compound	system	theory	remark	result
amorphous In-Ga-Zn oxide (In:Ga:Zn = 2:1:1)	O atom (neighbours Zn at 1.98 Å (which has 4 O), In at 2.11 Å (6 O), In at 2.18 Å (6 O), In at 2.19 Å (5 O); 2.28 Å from the defect) at an O vacancy (charge +2; the missing O was bonded to 3 In and 1 Zn; nearest metals In at 2.2 Å, In at 2.4 Å, In at 2.4 Å, Zn at 2.9 Å and Ga at 3.5 Å), 1 eV broadening, energy scale calibrated to ZnO's measured peak	LAK with a full core hole on r2SCAN geometries	such values missed their lab check; a learned potential made the glass; includes a lasting rearrangement of the glass	X-ray absorption onset E_onset at the O K edge (0.25 Mb criterion) 531.97 eV; spectral centroid E_c of the oxygen K-edge absorption in the range 528 to 548 eV 538.30 eV; X-ray absorption peak energy E_p (O K edge, 1st of 2 peaks) 533.8 eV; O K-edge XAS peak position (peak 2 of 2) 539.0 eV
amorphous In-Ga mixed oxide with a molar In-to-Ga ratio of 1:1	O atom (neighbours In at 2.03 Å (which has 5 O), In at 2.04 Å (6 O), In at 2.10 Å (6 O)), defect-free, quenched sample 7, 1 eV broadening, energy scale calibrated to ZnO's measured peak	r2SCAN with half a core hole	such values missed their lab check; a learned potential made the glass	X-ray absorption onset E_onset at the O K edge (0.25 Mb criterion) 531.63 eV; spectral centroid E_c of the oxygen K-edge absorption in the range 528 to 548 eV 538.77 eV; X-ray absorption peak energy E_p (O K edge, 1st of 2 peaks) 533.7 eV; O K-edge XAS peak position (peak 2 of 2) 539.3 eV
amorphous In-Ga oxide (In:Ga = 2:1)	O atom (of a hydroxyl; neighbours In at 2.18 Å (which has 6 O), Ga at 2.24 Å (6 O), In at 2.25 Å (6 O); H at 0.979 Å; 0.98 Å from the defect) at interstitial H (charge +1; as a hydroxyl; nearest metals Ga at 2.6 Å, In at 2.7 Å, In at 2.8 Å, In at 2.8 Å and Ga at 3.1 Å), 1 eV broadening, energy scale calibrated to ZnO's measured peak	r2SCAN with a full core hole	such values missed their lab check; a learned potential made the glass	X-ray absorption onset E_onset at the O K edge (0.25 Mb criterion) 533.56 eV; spectral centroid E_c of the oxygen K-edge absorption in the range 528 to 548 eV 539.25 eV; X-ray absorption peak energy E_p (O K edge, 1st of 2 peaks) 536.6 eV; O K-edge XAS peak position (peak 2 of 2) 539.5 eV
amorphous In-Zn mixed oxide with a molar In-to-Zn ratio of 1:2	O atom (neighbours Zn at 1.87 Å (which has 3 O), Zn at 1.99 Å (4 O), Zn at 2.00 Å (4 O), Zn at 2.03 Å (4 O); 2.8 Å from the defect) at an O vacancy (charge +2; the missing O was bonded to 1 In and 3 Zn; nearest metals Zn at 1.6 Å, Zn at 2.2 Å, Zn at 2.2 Å, In at 3.2 Å and In at 3.3 Å), 1 eV broadening, energy scale calibrated to ZnO's measured peak	r2SCAN with a full core hole	such values missed their lab check; a learned potential made the glass; includes a lasting rearrangement of the glass	X-ray absorption onset E_onset at the O K edge (0.25 Mb criterion) 532.23 eV; spectral centroid E_c of the oxygen K-edge absorption in the range 528 to 548 eV 538.62 eV; X-ray absorption peak energy E_p (O K edge, 1st of 4 peaks) 534.1 eV; O K-edge XAS peak position (peak 2 of 4) 536.9 eV; oxygen K-edge NEXAFS peak position (3rd peak out of 4) 542.4 eV; location of the 4th of 4 maxima in the O K-edge absorption cross-section 547.4 eV
amorphous In-Zn oxide (In:Zn = 5:1)	O atom (of those within 4 Å) whose 1s level changes most at an O vacancy (charge +2)	LAK with a full core hole on r2SCAN geometries	such values missed their lab check; a learned potential made the glass; some sites aren't minima in HSE06; some sites include a lasting rearrangement of the glass	onset energy E_onset of the O K absorption edge at 0.25 Mb (average of 34 site values, 1 eV broadening, calibrated against the measured ZnO peak) 531.12 eV; O K-edge onset (σ = 0.25 Mb, 1 eV broadening, calibrated to expt. ZnO peak, min. of 34 sites) 529.92 eV; maximum O K-edge absorption onset over 34 sites (cross-section threshold 0.25 Mb, 1 eV broadening, calibrated to the measured ZnO peak) 531.72 eV; O K-edge NEXAFS onset scatter (1σ, N = 34 sites) 0.38 eV; O K-edge XANES onset at 0.25 Mb (mean of the 4 sites with 2 In and 1 Zn nearest neighbours, broadened by 1 eV, energy scale aligned to the measured ZnO peak) 531.15 eV; arithmetic mean of the oxygen K-edge onsets of the 7 sites whose bonding environment is 3 In (defined at 0.25 Mb, 1 eV spectral broadening, energy axis calibrated with the measured ZnO peak) 530.64 eV
amorphous Ga-Zn mixed oxide with a molar Ga-to-Zn ratio of 5:1	O atom (neighbours Ga at 1.85 Å (which has 4 O), Ga at 1.90 Å (4 O), Ga at 1.94 Å (3 O); 2.88 Å from the defect) at an O vacancy (charge 0; the missing O was bonded to 2 Ga and 1 Zn; nearest metals Ga at 1.6 Å, Ga at 1.7 Å, Zn at 2.6 Å, Ga at 3.0 Å and Ga at 3.3 Å), 1 eV broadening, energy scale calibrated to ZnO's measured peak	LAK with a full core hole on r2SCAN geometries	such values missed their lab check; a learned potential made the glass	X-ray absorption onset E_onset at the O K edge (0.25 Mb criterion) 533.19 eV; spectral centroid E_c of the oxygen K-edge absorption in the range 528 to 548 eV 538.52 eV; E_peak of the O K-edge absorption (single peak) 535.2 eV
amorphous In2O3	O atom (neighbours In at 2.08 Å (which has 5 O), In at 2.17 Å (6 O), In at 2.20 Å (6 O), In at 2.58 Å (6 O)), defect-free, quenched sample 5, 1 eV broadening, energy scale calibrated to ZnO's measured peak	r2SCAN with half a core hole	such values missed their lab check; a learned potential made the glass	X-ray absorption onset E_onset at the O K edge (0.25 Mb criterion) 531.29 eV; spectral centroid E_c of the oxygen K-edge absorption in the range 528 to 548 eV 537.90 eV; X-ray absorption peak energy E_p (O K edge, 1st of 2 peaks) 533.7 eV; O K-edge XAS peak position (peak 2 of 2) 537.7 eV
amorphous InGaZnO4 of low density (5.24 g/cm³)	O atom (neighbours Ga at 1.89 Å (which has 5 O), In at 2.16 Å (5 O), In at 2.26 Å (5 O), In at 2.26 Å (6 O)), defect-free, quenched sample 6, 1 eV broadening, energy scale calibrated to ZnO's measured peak	r2SCAN with a full core hole	such values missed their lab check; a learned potential made the glass	X-ray absorption onset E_onset at the O K edge (0.25 Mb criterion) 532.08 eV; spectral centroid E_c of the oxygen K-edge absorption in the range 528 to 548 eV 538.34 eV; X-ray absorption peak energy E_p (O K edge, 1st of 2 peaks) 534.5 eV; O K-edge XAS peak position (peak 2 of 2) 537.0 eV
non-crystalline In–Ga–Zn oxide with [In]:[Ga]:[Zn] = 1:2:1	O atom (neighbours Zn at 1.99 Å (which has 4 O), In at 2.16 Å (6 O), Ga at 2.18 Å (5 O), In at 2.23 Å (6 O)), defect-free, quenched sample 5, 1 eV broadening, energy scale calibrated to ZnO's measured peak	r2SCAN with half a core hole	such values missed their lab check; a learned potential made the glass	X-ray absorption onset E_onset at the O K edge (0.25 Mb criterion) 531.66 eV; spectral centroid E_c of the oxygen K-edge absorption in the range 528 to 548 eV 538.37 eV; X-ray absorption peak energy E_p (O K edge, 1st of 3 peaks) 534.1 eV; O K-edge XAS peak position (peak 2 of 3) 538.5 eV; oxygen K-edge NEXAFS peak position (3rd peak out of 3) 539.8 eV
non-crystalline In–Ga–Zn oxide with [In]:[Ga]:[Zn] = 1:3:2	O atom (neighbours Zn at 1.91 Å (which has 4 O), Zn at 1.93 Å (4 O), Zn at 2.01 Å (4 O), Ga at 2.23 Å (5 O)), defect-free, quenched sample 5, 1 eV broadening, energy scale calibrated to ZnO's measured peak	r2SCAN with half a core hole	such values missed their lab check; a learned potential made the glass	X-ray absorption onset E_onset at the O K edge (0.25 Mb criterion) 531.77 eV; spectral centroid E_c of the oxygen K-edge absorption in the range 528 to 548 eV 539.05 eV; X-ray absorption peak energy E_p (O K edge, 1st of 2 peaks) 534.6 eV; O K-edge XAS peak position (peak 2 of 2) 540.1 eV
amorphous Ga-Zn mixed oxide with a molar Ga-to-Zn ratio of 1:5	O atom (neighbours Zn at 1.94 Å (which has 4 O), Zn at 1.97 Å (4 O), Zn at 2.03 Å (4 O), Zn at 2.07 Å (5 O)), defect-free, quenched sample 4, 1 eV broadening, energy scale calibrated to ZnO's measured peak	r2SCAN with a full core hole	such values missed their lab check; a learned potential made the glass	X-ray absorption onset E_onset at the O K edge (0.25 Mb criterion) 532.03 eV; spectral centroid E_c of the oxygen K-edge absorption in the range 528 to 548 eV 538.46 eV; X-ray absorption peak energy E_p (O K edge, 1st of 3 peaks) 535.3 eV; O K-edge XAS peak position (peak 2 of 3) 537.7 eV; oxygen K-edge NEXAFS peak position (3rd peak out of 3) 542.8 eV
non-crystalline In–Ga–Zn oxide with [In]:[Ga]:[Zn] = 2:3:1	O atom (neighbours Ga at 1.84 Å (which has 5 O), Ga at 1.87 Å (4 O)), defect-free, quenched sample 5, 1 eV broadening, energy scale calibrated to ZnO's measured peak	LAK with a full core hole on r2SCAN geometries	such values missed their lab check; a learned potential made the glass	X-ray absorption onset E_onset at the O K edge (0.25 Mb criterion) 531.91 eV; spectral centroid E_c of the oxygen K-edge absorption in the range 528 to 548 eV 538.32 eV; X-ray absorption peak energy E_p (O K edge, 1st of 3 peaks) 534.3 eV; O K-edge XAS peak position (peak 2 of 3) 536.8 eV; oxygen K-edge NEXAFS peak position (3rd peak out of 3) 542.1 eV
amorphous In-Zn mixed oxide with a molar In-to-Zn ratio of 1:1	O atom (of a hydroxyl; neighbours Zn at 2.13 Å (which has 4 O), In at 2.24 Å (6 O), In at 2.40 Å (5 O); H at 0.990 Å; 0.99 Å from the defect) at interstitial H (charge +1; as a hydroxyl; nearest metals Zn at 2.2 Å, In at 2.6 Å, In at 2.7 Å, In at 2.7 Å and In at 2.9 Å), 1 eV broadening, energy scale calibrated to ZnO's measured peak	r2SCAN with a full core hole	such values missed their lab check; a learned potential made the glass	X-ray absorption onset E_onset at the O K edge (0.25 Mb criterion) 533.07 eV; spectral centroid E_c of the oxygen K-edge absorption in the range 528 to 548 eV 539.11 eV; X-ray absorption peak energy E_p (O K edge, 1st of 2 peaks) 535.0 eV; O K-edge XAS peak position (peak 2 of 2) 539.4 eV
amorphous Ga-Zn mixed oxide with a molar Ga-to-Zn ratio of 1:2	O atom (neighbours Zn at 1.95 Å (which has 3 O), Zn at 1.99 Å (4 O), Ga at 2.06 Å (5 O), Zn at 2.11 Å (5 O); 2.63 Å from the defect) at an O vacancy (charge +2; the missing O was bonded to 4 Zn; nearest metals Zn at 2.2 Å, Zn at 2.6 Å, Zn at 2.8 Å, Ga at 3.1 Å and Zn at 3.3 Å), 1 eV broadening, energy scale calibrated to ZnO's measured peak	r2SCAN with a full core hole	such values missed their lab check; a learned potential made the glass; includes a lasting rearrangement of the glass	X-ray absorption onset E_onset at the O K edge (0.25 Mb criterion) 532.12 eV; spectral centroid E_c of the oxygen K-edge absorption in the range 528 to 548 eV 538.46 eV; X-ray absorption peak energy E_p (O K edge, 1st of 3 peaks) 534.0 eV; O K-edge XAS peak position (peak 2 of 3) 538.6 eV; oxygen K-edge NEXAFS peak position (3rd peak out of 3) 544.6 eV
non-crystalline In–Ga–Zn oxide with [In]:[Ga]:[Zn] = 3:2:1	O atom (neighbours In at 2.02 Å (which has 4 O), In at 2.07 Å (5 O), In at 2.19 Å (5 O); 2.58 Å from the defect) at an O vacancy (charge +2; the missing O was bonded to 4 In; nearest metals In at 2.3 Å, In at 2.5 Å, In at 2.6 Å, In at 2.9 Å and In at 3.2 Å), 1 eV broadening, energy scale calibrated to ZnO's measured peak	r2SCAN with a full core hole	such values missed their lab check; a learned potential made the glass	X-ray absorption onset E_onset at the O K edge (0.25 Mb criterion) 530.54 eV; spectral centroid E_c of the oxygen K-edge absorption in the range 528 to 548 eV 538.12 eV; X-ray absorption peak energy E_p (O K edge, 1st of 3 peaks) 532.3 eV; O K-edge XAS peak position (peak 2 of 3) 536.3 eV; oxygen K-edge NEXAFS peak position (3rd peak out of 3) 540.6 eV
non-crystalline In–Ga–Zn oxide with [In]:[Ga]:[Zn] = 4:2:3	O atom (neighbours Ga at 2.04 Å (which has 5 O), Zn at 2.06 Å (4 O), In at 2.11 Å (4 O), In at 2.26 Å (6 O); 2.77 Å from the defect) at an O vacancy (charge +2; the missing O was bonded to 1 In, 1 Ga and 1 Zn; nearest metals In at 2.3 Å, Zn at 2.7 Å, Zn at 2.7 Å, Ga at 3.2 Å and Ga at 3.4 Å), 1 eV broadening, energy scale calibrated to ZnO's measured peak	r2SCAN with half a core hole	such values missed their lab check; a learned potential made the glass; includes a lasting rearrangement of the glass	X-ray absorption onset E_onset at the O K edge (0.25 Mb criterion) 530.54 eV; spectral centroid E_c of the oxygen K-edge absorption in the range 528 to 548 eV 538.71 eV; X-ray absorption peak energy E_p (O K edge, 1st of 3 peaks) 534.4 eV; O K-edge XAS peak position (peak 2 of 3) 541.1 eV; oxygen K-edge NEXAFS peak position (3rd peak out of 3) 543.6 eV